Calculated properties

With r2SCAN+rVV10, we obtain for W(CO)$_{6}$ adsorption on hydroxylated hexagonal La$_{2}$O$_{3}$(0001), OH coverage 10.0 nm⁻² (non-dissociative adsorption, θ = 0.83 nm⁻²) (remark: one of several forms of this termination; the surface is metastable, as it has a lower form; a bond of the surface opens) a shortest O-La bond length between adsorbate and surface of 2.53 Å, a shortest C-O bond length between adsorbate and surface of 1.31 Å, an O-H(surf)···O hydrogen bond length (shortest, H···O) of 2.14 Å, a largest change in tungsten-carbon bond length on adsorption of 0.174 Å and a largest change in carbon-oxygen bond length on adsorption of 0.139 Å.